Crystal & Space group & Case & Method & Remark & Result \\
\hline
a-SiO2 (4.1 OH/nm²) & - & band of the O-H stretch of hydrogen-bonded OH bonded to Si (the lower in wavenumber of 2 such; one mode per cell), 1.5 nm² supercell & DFT (PBEsol) & not checked against measurements; one small patch, and a learned potential made the glass & infrared intensity per cell for polarization perpendicular to the surface 0.2 km/mol \\
monoclinic HfO2 & P2_1/c & C–Ta defect pair (CO–TaHf), defect charge -1, O site with CN = 4, C1 point symmetry & HSE06 at r2SCAN's lattice & - & carbon–tantalum bond distance in the defect center 1.952 Å \\